Simulation summary

[r2SCAN+rVV10] gadolinium and cerium co-doped monoclinic HfO₂ (P21/c) on 6.25% and 3.12% of cation sites respectively, with 1.56% of O sites vacant for charge compensation, stress-free, one quasi-random Hf29Gd2CeO63 cell (remark: not checked against measurements): Hill average of the bulk modulus, K_H = 180 GPa, Hill shear modulus, G_H = 96 GPa
[r²SCAN] polar orthorhombic (Pca21) ZrO₂ with N on 6.25% of the anion sites and compensating vacancies on 3.12% of the O sites, stress-free, Zr32O58N4 cell (remark: not checked against measurements; the polar phase is strongly distorted; a more distorted form of the stress-free polar phase is lower): Hill average of the bulk modulus, K_H = 211 GPa, Hill shear modulus, G_H = 95 GPa
[LDA] Si-doped polar orthorhombic (Pca2_1) ZrO₂ with Si on 3.12% of the cation sites and uncompensated vacancies on 1.56% of the O sites, stress-free, one quasi-random Zr31SiO63 cell (remark: not checked against measurements): Hill average of the bulk modulus, K_H = 219 GPa, Hill shear modulus, G_H = 103 GPa
[HSE06] Pca2₁ ZrO₂ with 18.8% Er on cation sites, compensated by vacancies on 4.69% of O sites, stress-free, one quasi-random Zr26Er6O61 cell (remark: not checked against measurements; the polar phase is strongly distorted; a more distorted form of the stress-free polar phase is lower): Hill average of the bulk modulus, K_H = 190 GPa, Hill shear modulus, G_H = 82 GPa